Crystal; Case; Method; Remark; Result
low-density a-InGaZnO₄ (ρ = 5.24 g/cm³); "H atom (neighbours In at 1.83 Å (which has 5 O), Zn at 2.01 Å (4 O); nearest O at 2.55 and 2.61 Å) at interstitial H (charge -1; as H on metal; nearest metals In at 1.8 Å, Zn at 2.0 Å, Zn at 2.4 Å, Zn at 2.5 Å and In at 3.2 Å)"; DFT-r2SCAN; "such values missed their lab check, which had only other elements; a learned potential made the glass; usually not the lowest form at this charge"; "quadrupole coupling C_Q of ²H 0.037 MHz; field-gradient asymmetry η 0.50"
Ti at the coincidence interface of Mo(110) with Ti-terminated TiN(111); one solute atom per 0.98 nm², matched at 14:13 surface cells, rotated by 0.8°, TiN strained by 0.2% and -2.7%; DFT-PBEsol; "the same calculation in r2SCAN missed its lab check; an idealized interface, with no sites tried inside the TiN"; Rice-Wang change in the work of separation per solute atom (negative if embrittling) (solute on the Mo fracture surface) -0.25 eV